DFT results

r2SCAN+U run on Ca₂W₃O₈ (Cm, monoclinic) finished: mean Bader basin volume (Ca) = 12.3 Å³, mean Bader basin volume (W) = 10.4 Å³, mean Bader basin volume (O) = 13.5 Å³